Simulation summary

formula; space group; case; theory; remark; result
C7H8N4Te; P2_1, No. 4; -; r2SCAN+D3(BJ); -; theoretical band gap 1.70 eV
CsZn4P2As; P4/mmm; -; DFT-LDA; -; bulk modulus 50 GPa
Al2GaP2As; I4mm, No. 107; biaxially strained by +0.5% in the (110) plane; HSE06 hybrid DFT; -; theoretical band gap 0.00 eV
WRu4Al3; I4/mmm, No. 139; -; PET-OMat-S (machine-learned potential); -; bulk modulus 228 GPa
MnZnF4; Pnc2; -; PBEsol+DMFT; not the ground state; "largest lasting moment of a d shell in the paramagnet 4.919 μB; largest instantaneous moment of a d shell 4.927 μB"
Ga5Al3P8; Amm2, No. 38; -; HSE06 hybrid DFT; -; volume 20.4 Å³/atom
Bi2YInO6; Pc, No. 7; biaxially strained by -1.2% in the (001) plane; r2SCAN meta-GGA; -; "longest distance from In to its first shell of neighbours 2.321 Å; strain normal to the (001) plane 1.613 %"
titanium disulphide; Pa-3, No. 205; -; rev-vdW-DF2; -; "density of states within about 0.4 eV of the Fermi level 0.694 states/eV per atom; shear modulus (Hill average) 38.62 GPa; Young's modulus (Hill average) 103.5 GPa; energy relative to the octahedral (1T) structure 291.3 meV/atom; Poisson's ratio (Hill average) 0.340; longitudinal speed of sound in a polycrystal 6.763 km/s"
Cs2SnBrCl3I2; Cm; -; HSE06 hybrid DFT; -; "density 3.820 g/cm³; mean distance to the nearest neighbour 2.874 Å; lattice constant a 11.48 Å; lattice constant b 11.32 Å; lattice constant c 11.03 Å; β of the conventional cell 90.40 °"
Ti3Ru; Pm-3n; -; HSE06 hybrid DFT; doubtful: it includes the strain energy of another functional's geometry; energy of formation -0.26 eV/atom
Lu5HfN6; C2/m; -; DFT (PBEsol); -; density of states within about 0.4 eV of the Fermi level 0.112 states/eV per atom
Ti2TaOs; P4/mmm, No. 123; -; DFT (PBEsol); -; "density of states within about 0.2 eV of the Fermi level 0.869 states/eV per atom; mean Fermi velocity 4.142 10⁵ m/s"